Computed values

- GdFeO3-type SrRuO3 (010), sites: 1: RPA, on RPBE's structures adsorption energy of CH3 in the random phase approximation 0.20 eV
- NiAs-type ScTe (10-10), sites: 1: RPA, on RPBE's structures adsorption energy of CH3 in the random phase approximation -0.01 eV